DFT results

Calculations on Si2Te [Cmcm] with r²SCAN+rVV10 yield an average Si vibrational frequency ω$_{av}$ of 324 1/cm and an average Te vibrational frequency ω$_{av}$ of 97 1/cm. Calculations on C$_5$Ti$_6$ [C2/m] with DFT (r2SCAN) yield an average Ti vibrational frequency ω$_{av}$ of 302 1/cm and an average C vibrational frequency ω$_{av}$ of 587 1/cm. With r²SCAN+rVV10, we obtain for Ag$_2$GeMgTe$_4$ [I$\bar{4}$2m] an average Ag vibrational frequency ω$_{av}$ of 82 1/cm, an average Mg vibrational frequency ω$_{av}$ of 210 1/cm, an average Ge vibrational frequency ω$_{av}$ of 175 1/cm and an average Te vibrational frequency ω$_{av}$ of 105 1/cm. Calculations on BaSiSr [Pnma] with DFT (r2SCAN) yield an average phonon frequency of 114 1/cm, an equivalent Debye temperature for the first phonon frequency moment of 219 K, a width of the widest forbidden frequency range between phonon bands of 30 1/cm, a zero-point vibrational energy (ZPVE) of 21.2 meV/atom and an isochoric specific heat capacity (298 K) of 0.287 J g⁻¹ K⁻¹. Calculations on AgGeSiP3 [Cm] with DFT (r2SCAN) yield an average Ag vibrational frequency ω$_{av}$ of 94 1/cm, an average Ge vibrational frequency ω$_{av}$ of 188 1/cm, an average Si vibrational frequency ω$_{av}$ of 337 1/cm and an average P vibrational frequency ω$_{av}$ of 299 1/cm. With r²SCAN+rVV10, we obtain for AsCdSbSn [Cc] an average phonon frequency of 127 1/cm, an equivalent Debye temperature for the first phonon frequency moment of 244 K, a width of the widest forbidden frequency range between phonon bands of 0 1/cm, a zero-point vibrational energy (ZPVE) of 23.7 meV/atom and an isochoric specific heat capacity (298 K) of 0.224 J g⁻¹ K⁻¹. Calculations on ClCuHgSe [Pbam] with DFT (r2SCAN) yield an average Cu vibrational frequency ω$_{av}$ of 117 1/cm, an average Hg vibrational frequency ω$_{av}$ of 68 1/cm, an average Se vibrational frequency ω$_{av}$ of 168 1/cm and an average Cl vibrational frequency ω$_{av}$ of 136 1/cm. Calculations on copper(II) uranate [P2$_1$/c] with DFT (r2SCAN) yield an average Cu vibrational frequency ω$_{av}$ of 203 1/cm, an average U vibrational frequency ω$_{av}$ of 156 1/cm and an average O vibrational frequency ω$_{av}$ of 385 1/cm. With r²SCAN+U, we obtain for Cl$_2$Fe$_2$O$_5$Sr$_3$ [I4/mmm] an average Sr vibrational frequency ω$_{av}$ of 129 1/cm, an average Fe vibrational frequency ω$_{av}$ of 264 1/cm, an average O vibrational frequency ω$_{av}$ of 375 1/cm and an average Cl vibrational frequency ω$_{av}$ of 162 1/cm. With r²SCAN+U, we obtain for Gd3FeO6 [Cmc21] an average Gd vibrational frequency ω$_{av}$ of 139 1/cm, an average Fe vibrational frequency ω$_{av}$ of 274 1/cm and an average O vibrational frequency ω$_{av}$ of 401 1/cm. With DFT (r2SCAN), we obtain for barium carbonate [C2/c] an average Ba vibrational frequency ω$_{av}$ of 98 1/cm, an average C vibrational frequency ω$_{av}$ of 996 1/cm and an average O vibrational frequency ω$_{av}$ of 468 1/cm. Calculations on tetradymite-type Bi2Te2Se [R-3m] with r²SCAN+rVV10 yield an average Bi vibrational frequency ω$_{av}$ of 72 1/cm, an average Te vibrational frequency ω$_{av}$ of 96 1/cm and an average Se vibrational frequency ω$_{av}$ of 110 1/cm.